DFT results

(001)-oriented VPtNi surface (space group C2/c), 4.3 Å film; PBEsol; work function 4.98 eV
(001)-oriented bcc Nb surface, 6.6 Å film; optB86b-vdW; work function 3.86 eV [observed: work function = 4.02 eV (bcc, single crystal, (001) face)]